gaseous TiHF3 (name: trifluorohydridotitanium) was studied in binary-encounter-Bethe (BEB) theory on G0W0 levels//ωB97X-D3(BJ) (remark: not checked against measurements), where its total cross section for ionization by electron impact at 15 eV equals 0.186 Å², its total cross section for ionization by electron impact at 20 eV equals 1.32 Å², its total cross section for ionization by electron impact at 30 eV equals 3.49 Å², its total cross section for ionization by electron impact at 50 eV equals 5.68 Å², its total cross section for ionization by electron impact at 70 eV equals 6.63 Å² and its total cross section for ionization by electron impact at 100 eV equals 7.07 Å². Within binary-encounter-Bethe (BEB) theory on G0W0 levels//ωB97X-D3(BJ), gaseous CHF2CHF2 (name: 1,1,2,2-tetrafluoroethane) (remark: not checked against measurements) is found to have a total cross section for ionization by electron impact at 15 eV of 0.0740 Å², a total cross section for ionization by electron impact at 20 eV of 0.976 Å², a total cross section for ionization by electron impact at 30 eV of 3.55 Å², a total cross section for ionization by electron impact at 50 eV of 6.52 Å², a total cross section for ionization by electron impact at 70 eV of 7.81 Å² and a total cross section for ionization by electron impact at 100 eV of 8.42 Å². gaseous BH3(CO) (name: carbonyltrihydridoboron) was studied in binary-encounter-Bethe (BEB) theory on G0W0 levels//ωB97X-D3(BJ) (remark: not checked against measurements), where its total cross section for ionization by electron impact at 15 eV equals 0.547 Å², its total cross section for ionization by electron impact at 20 eV equals 1.78 Å², its total cross section for ionization by electron impact at 30 eV equals 3.85 Å², its total cross section for ionization by electron impact at 50 eV equals 5.55 Å², its total cross section for ionization by electron impact at 70 eV equals 5.97 Å² and its total cross section for ionization by electron impact at 100 eV equals 5.88 Å². gaseous NbF5(PH3) (name: pentafluoro(phosphine)niobium) was studied in binary-encounter-Bethe (BEB) theory on G0W0 levels//ωB97X-D3(BJ) (remark: not checked against measurements), where its total cross section for ionization by electron impact at 15 eV equals 0.309 Å², its total cross section for ionization by electron impact at 20 eV equals 2.73 Å², its total cross section for ionization by electron impact at 30 eV equals 7.14 Å², its total cross section for ionization by electron impact at 50 eV equals 11.6 Å², its total cross section for ionization by electron impact at 70 eV equals 13.3 Å² and its total cross section for ionization by electron impact at 100 eV equals 13.9 Å². Within binary-encounter-Bethe (BEB) theory on G0W0 levels//ωB97X-D3(BJ), gaseous TaF5(C2H4) (name: (ethylene)pentafluorotantalum) (remark: not checked against measurements) is found to have a total cross section for ionization by electron impact at 15 eV of 0.269 Å², a total cross section for ionization by electron impact at 20 eV of 2.60 Å², a total cross section for ionization by electron impact at 30 eV of 7.24 Å², a total cross section for ionization by electron impact at 50 eV of 11.9 Å², a total cross section for ionization by electron impact at 70 eV of 13.8 Å² and a total cross section for ionization by electron impact at 100 eV of 14.5 Å². gaseous SnF4(AsH3) (name: (arsine)tetrafluorotin) was studied in binary-encounter-Bethe (BEB) theory on G0W0 levels//ωB97X-D3(BJ) (remark: not checked against measurements), where its total cross section for ionization by electron impact at 15 eV equals 0.311 Å², its total cross section for ionization by electron impact at 20 eV equals 2.65 Å², its total cross section for ionization by electron impact at 30 eV equals 6.62 Å², its total cross section for ionization by electron impact at 50 eV equals 10.5 Å², its total cross section for ionization by electron impact at 70 eV equals 11.8 Å² and its total cross section for ionization by electron impact at 100 eV equals 12.1 Å². gaseous BMeF2 (name: difluoro(methyl)borane) was studied in binary-encounter-Bethe (BEB) theory on G0W0 levels//ωB97X-D3(BJ) (remark: not checked against measurements), where its total cross section for ionization by electron impact at 15 eV equals 0.100 Å², its total cross section for ionization by electron impact at 20 eV equals 1.15 Å², its total cross section for ionization by electron impact at 30 eV equals 3.34 Å², its total cross section for ionization by electron impact at 50 eV equals 5.56 Å², its total cross section for ionization by electron impact at 70 eV equals 6.37 Å² and its total cross section for ionization by electron impact at 100 eV equals 6.62 Å². Within binary-encounter-Bethe (BEB) theory on Hartree-Fock orbitals with an ωB97M-V threshold, gaseous NbF5(NCMe) (name: (acetonitrile)pentafluoroniobium) (remark: not checked against measurements; its ionization threshold is unsure) is found to have a total cross section for ionization by electron impact at 15 eV of 0.0736 Å², a total cross section for ionization by electron impact at 20 eV of 1.37 Å², a total cross section for ionization by electron impact at 30 eV of 5.57 Å², a total cross section for ionization by electron impact at 50 eV of 10.1 Å², a total cross section for ionization by electron impact at 70 eV of 12.1 Å² and a total cross section for ionization by electron impact at 100 eV of 13.0 Å².